Simulation summary

TiAg4 (I4/m), (100) facet, 16.1 Å thick by HSEsol (remark: doubtful: it includes the strain energy of another functional's geometry) => surface energy 1.8 J/m2
Sn2Si6C7Ge (R3m) by HSE => near-Fermi-level density of states (DOS, window half-width ≈ 0.4 eV) 0.078 states/eV per atom
Ni12Sn3Sb (P4/mmm) by r²SCAN => near-Fermi-level density of states (DOS, window half-width ≈ 0.4 eV) 0.604 states/eV per atom
Cd5ZnS5Te (Cm), neutral vacant S site (site 3 of 5), pure-element reservoirs, 36-atom supercell by r²SCAN => formation enthalpy 3.3 eV